Simulation summary

We ran RPBE//rev-vdW-DF2 on the reaction Mo((CH3)3CN)2(N(CH3)2)2(g) + 6 (CH3)3CNH2(g) → Mo(s) + 12 CH3CH2CH3(g) + 5 N2(g) (remark: this method missed its lab check, putting depositions too far uphill) and found that its electronic reaction energy is -5.67 eV, its reaction free energy with each gas at 1 bar (200 °C) is -13.82 eV, its reaction free energy with each gas at 1 bar (300 °C) is -15.35 eV and its reaction free energy with each gas at 1 bar (400 °C) is -16.85 eV. When the reaction NbI5(g) + 2 SiCl4(g) + 13/2 H2(g) → NbSi2(s) + 8 HCl(g) + 5 HI(g) is calculated with rev-vdW-DF2 (remark: this method missed its lab check, putting depositions too far uphill), the electronic reaction energy is 7.57 eV, the reaction free energy with each gas at 1 bar (200 °C) is 4.74 eV, the reaction free energy with each gas at 1 bar (300 °C) is 4.18 eV and the reaction free energy with each gas at 1 bar (400 °C) is 3.63 eV. When the reaction Ir(acac)(CO)2(g) + Al(CH3)3(g) → IrAl(s) + CH3C(O)CHCCH2(g) + 2/3 CH3CCH(g) + 3 CO(g) + 11/3 H2(g) (acac: acetylacetonate) is calculated with optB88-vdW//rev-vdW-DF2 (remark: this method missed its lab check, putting depositions too far uphill), the electronic reaction energy is 5.19 eV, the reaction free energy with each gas at 1 bar (200 °C) is 0.34 eV, the reaction free energy with each gas at 1 bar (300 °C) is -0.48 eV and the reaction free energy with each gas at 1 bar (400 °C) is -1.31 eV. When the reaction 1/2 [RhCl(CO)2]2(g) + 1/4 N2H4(g) → Rh(s) + 2 CO(g) + 1/4 N2(g) + HCl(g) is calculated with rev-vdW-DF2 (remark: this method missed its lab check, putting depositions too far uphill), the electronic reaction energy is 1.54 eV, the reaction free energy with each gas at 1 bar (200 °C) is -0.34 eV, the reaction free energy with each gas at 1 bar (300 °C) is -0.69 eV and the reaction free energy with each gas at 1 bar (400 °C) is -1.03 eV. We ran RPBE//rev-vdW-DF2 on the reaction Ru(acac)2(CO)2(g) + 3/2 CH3OH(g) → Ru(s) + Hacac(g) + 3 CH3CHO(g) + 5/2 CO(g) (Hacac: acetylacetone (enol), acac: acetylacetonate) (remark: this method missed its lab check, putting depositions too far uphill) and found that its electronic reaction energy is 2.63 eV, its reaction free energy with each gas at 1 bar (200 °C) is -0.95 eV, its reaction free energy with each gas at 1 bar (300 °C) is -1.61 eV and its reaction free energy with each gas at 1 bar (400 °C) is -2.26 eV. When the reaction Ir(MeCp)(cod)(g) + 75/2 H2O2(g) → Ir(s) + 14 CO2(g) + 47 H2O(g) (cod: 1,5-cyclooctadiene) is calculated with r2SCAN+rVV10//rev-vdW-DF2 (remark: this method missed its lab check, putting depositions too far uphill), the electronic reaction energy is -120.18 eV, the reaction free energy with each gas at 1 bar (200 °C) is -135.75 eV, the reaction free energy with each gas at 1 bar (300 °C) is -138.83 eV and the reaction free energy with each gas at 1 bar (400 °C) is -141.82 eV. When the reaction Co(iPr-dad)2(g) + Si2Cl6(g) → CoSi(s) + 4 CH3CHCH2(g) + SiCl2(g) + 4 HCN(g) + 4 HCl(g) (iPr-dad: 1,4-diisopropyl-1,4-diazabutadiene) is calculated with optB88-vdW//rev-vdW-DF2 (remark: this method missed its lab check, putting depositions too far uphill), the electronic reaction energy is 11.47 eV, the reaction free energy with each gas at 1 bar (200 °C) is 1.74 eV, the reaction free energy with each gas at 1 bar (300 °C) is -0.05 eV and the reaction free energy with each gas at 1 bar (400 °C) is -1.83 eV. When the reaction Ti(N(CH3)2)2Cl2(g) + 3 SiH3N(CH3)2(g) → TiSi2(s) + 5 CH3NCH2(g) + SiCl2(g) + 7 H2(g) is calculated with optB88-vdW//rev-vdW-DF2 (remark: this method missed its lab check, putting depositions too far uphill), the electronic reaction energy is 8.83 eV, the reaction free energy with each gas at 1 bar (200 °C) is 2.25 eV, the reaction free energy with each gas at 1 bar (300 °C) is 1.11 eV and the reaction free energy with each gas at 1 bar (400 °C) is -0.05 eV. When the reaction Ta(CH3O)5(g) + 2 SiH2Cl2(g) → TaSi2(s) + 5 CO(g) + 15/2 H2(g) + 4 HCl(g) is calculated with rev-vdW-DF2 (remark: this method missed its lab check, putting depositions too far uphill), the electronic reaction energy is 13.14 eV, the reaction free energy with each gas at 1 bar (200 °C) is 2.97 eV, the reaction free energy with each gas at 1 bar (300 °C) is 1.26 eV and the reaction free energy with each gas at 1 bar (400 °C) is -0.47 eV. We ran r2SCAN+rVV10//rev-vdW-DF2 on the reaction 31 NiCp2(g) + 12 SiCl4(g) + 55 H2(g) → Ni31Si12(s) + 62 CpH(g) + 48 HCl(g) (remark: this method missed its lab check, putting depositions too far uphill) and found that its electronic reaction energy is 0.75 eV, its reaction free energy with each gas at 1 bar (200 °C) is -8.54 eV, its reaction free energy with each gas at 1 bar (300 °C) is -11.39 eV and its reaction free energy with each gas at 1 bar (400 °C) is -13.95 eV. When the reaction 3 RhCp(CO)2(g) + 2 Si2H6(g) → Rh3Si4(s) + 3 CpH(g) + 6 CO(g) + 9/2 H2(g) is calculated with rev-vdW-DF2 (remark: this method missed its lab check, putting depositions too far uphill), the electronic reaction energy is -1.82 eV, the reaction free energy with each gas at 1 bar (200 °C) is -7.07 eV, the reaction free energy with each gas at 1 bar (300 °C) is -8.08 eV and the reaction free energy with each gas at 1 bar (400 °C) is -9.09 eV. When the reaction 2 Rh(Me-amd)(CO)2(g) + 9 AlH3(N(CH3)3)(g) → Rh2Al9(s) + 2 CH3NC(CH3)NCH2(g) + 9 N(CH3)3(g) + 4 CO(g) + 29/2 H2(g) (Me-amd: N,N'-dimethylacetamidinate) is calculated with optB88-vdW//rev-vdW-DF2 (remark: this method missed its lab check, putting depositions too far uphill), the electronic reaction energy is 1.16 eV, the reaction free energy with each gas at 1 bar (200 °C) is -10.74 eV, the reaction free energy with each gas at 1 bar (300 °C) is -12.99 eV and the reaction free energy with each gas at 1 bar (400 °C) is -15.26 eV. We ran RPBE//rev-vdW-DF2 on the reaction 22 Mo(s) + MoO2(acac)2(g) → 10 Mo2C(s) + 3 MoO2(s) + 7 H2(g) (acac: acetylacetonate) (remark: this method missed its lab check, putting depositions too far uphill) and found that its electronic reaction energy is -4.79 eV, its reaction free energy with each gas at 1 bar (200 °C) is -9.15 eV, its reaction free energy with each gas at 1 bar (300 °C) is -9.66 eV and its reaction free energy with each gas at 1 bar (400 °C) is -10.22 eV. We ran RPBE//rev-vdW-DF2 on the reaction 13/6 [Al(N(CH3)2)3]2(g) + TiBr4(g) → Al3Ti(s) + 4/3 AlBr3(g) + 13 CH3NCH2(g) + 13/2 H2(g) (remark: this method missed its lab check, putting depositions too far uphill) and found that its electronic reaction energy is 16.32 eV, its reaction free energy with each gas at 1 bar (200 °C) is 0.68 eV, its reaction free energy with each gas at 1 bar (300 °C) is -2.07 eV and its reaction free energy with each gas at 1 bar (400 °C) is -4.82 eV. We ran RPBE//rev-vdW-DF2 on the reaction Ni(dmap)2(g) + 2/3 Si3H8(g) → NiSi2(s) + 2 CH3N(CH3)CH2C(CH3)O(g) + 11/3 H2(g) (dmap: 1-dimethylamino-2-propoxide) (remark: this method missed its lab check, putting depositions too far uphill) and found that its electronic reaction energy is -0.92 eV, its reaction free energy with each gas at 1 bar (200 °C) is -4.13 eV, its reaction free energy with each gas at 1 bar (300 °C) is -4.71 eV and its reaction free energy with each gas at 1 bar (400 °C) is -5.29 eV. We ran RPBE//rev-vdW-DF2 on the reaction 4 CoAl(s) + Co(iPr-dad)2(g) → 4 AlN(s) + 5 Co(s) + 8 C(s) + 8 CH4(g) (iPr-dad: 1,4-diisopropyl-1,4-diazabutadiene) (remark: this method missed its lab check, putting depositions too far uphill) and found that its electronic reaction energy is -11.36 eV, its reaction free energy with each gas at 1 bar (200 °C) is -16.14 eV, its reaction free energy with each gas at 1 bar (300 °C) is -16.98 eV and its reaction free energy with each gas at 1 bar (400 °C) is -17.81 eV. When the reaction Co(CO)3(NO)(g) + 2 SiH3CH3(g) → CoSi2(s) + 3 CO(g) + 2 H2(g) + NO(g) + 2 CH4(g) is calculated with RPBE//rev-vdW-DF2 (remark: this method missed its lab check, putting depositions too far uphill), the electronic reaction energy is 1.62 eV, the reaction free energy with each gas at 1 bar (200 °C) is -1.40 eV, the reaction free energy with each gas at 1 bar (300 °C) is -1.99 eV and the reaction free energy with each gas at 1 bar (400 °C) is -2.58 eV. When the reaction 3 MoF6(g) + 7 SiH3CH3(g) → Mo3Si(s) + 6 SiF3CH3(g) + 10 H2(g) + CH4(g) is calculated with RPBE//rev-vdW-DF2 (remark: this method missed its lab check, putting depositions too far uphill), the electronic reaction energy is -20.34 eV, the reaction free energy with each gas at 1 bar (200 °C) is -24.03 eV, the reaction free energy with each gas at 1 bar (300 °C) is -24.75 eV and the reaction free energy with each gas at 1 bar (400 °C) is -25.48 eV. When the reaction 7/2 NiSi(s) + SiH3N(CH3)2(g) → 7/4 Ni2Si(s) + 1/4 Si3N4(s) + 2 SiC(s) + 9/2 H2(g) is calculated with r2SCAN+rVV10//rev-vdW-DF2 (remark: not checked against measurements), the electronic reaction energy is -1.75 eV, the reaction free energy with each gas at 1 bar (200 °C) is -4.02 eV, the reaction free energy with each gas at 1 bar (300 °C) is -4.35 eV and the reaction free energy with each gas at 1 bar (400 °C) is -4.69 eV. We ran rev-vdW-DF2 on the reaction 15 Ni2Si(s) + Ni(iPr-dad)2(g) → Ni31Si12(s) + Si3N4(s) + 8 C(s) + 8 CH4(g) (iPr-dad: 1,4-diisopropyl-1,4-diazabutadiene) (remark: this method missed its lab check, putting depositions too far uphill) and found that its electronic reaction energy is -9.31 eV, its reaction free energy with each gas at 1 bar (200 °C) is -14.12 eV, its reaction free energy with each gas at 1 bar (300 °C) is -14.98 eV and its reaction free energy with each gas at 1 bar (400 °C) is -15.81 eV. We ran r2SCAN+rVV10//rev-vdW-DF2 on the reaction Mo(N(CH3)2)4(g) + 2 SiH3N(CH3)2(g) → MoSi2(s) + 6 CH3NCH2(g) + 6 H2(g) (remark: this method missed its lab check, putting depositions too far uphill) and found that its electronic reaction energy is 5.15 eV, its reaction free energy with each gas at 1 bar (200 °C) is -1.71 eV, its reaction free energy with each gas at 1 bar (300 °C) is -2.91 eV and its reaction free energy with each gas at 1 bar (400 °C) is -4.11 eV. When the reaction WOCl4(g) + 5 SiH2I2(g) → WSi2(s) + 2 SiCl2(g) + SiO(g) + 10 HI(g) is calculated with r2SCAN+rVV10//rev-vdW-DF2 (remark: this method missed its lab check, putting depositions too far uphill), the electronic reaction energy is 8.81 eV, the reaction free energy with each gas at 1 bar (200 °C) is 3.91 eV, the reaction free energy with each gas at 1 bar (300 °C) is 3.01 eV and the reaction free energy with each gas at 1 bar (400 °C) is 2.11 eV. When the reaction 3 Ir(acac)(CO)2(g) + 5/3 Si3H8(g) → Ir3Si5(s) + 3 CH3C(O)CHCCH2(g) + 3/2 CO2(g) + 9/2 CO(g) + 20/3 H2(g) + 3/2 H2O(g) (acac: acetylacetonate) is calculated with r2SCAN+rVV10//rev-vdW-DF2 (remark: this method missed its lab check, putting depositions too far uphill), the electronic reaction energy is 2.17 eV, the reaction free energy with each gas at 1 bar (200 °C) is -6.48 eV, the reaction free energy with each gas at 1 bar (300 °C) is -8.09 eV and the reaction free energy with each gas at 1 bar (400 °C) is -9.70 eV. We ran optB88-vdW//rev-vdW-DF2 on the gas-to-solid reaction forming one PtSi(s) from PtF6(g) and 5/6 Si3H8(g), with 3/2 SiF4(g) and 10/3 H2(g) as by-products (remark: this method missed its lab check, putting depositions too far uphill) and found that its electronic reaction energy is -17.82 eV, its reaction free energy with each gas at 1 bar (200 °C) is -19.26 eV, its reaction free energy with each gas at 1 bar (300 °C) is -19.53 eV and its reaction free energy with each gas at 1 bar (400 °C) is -19.81 eV.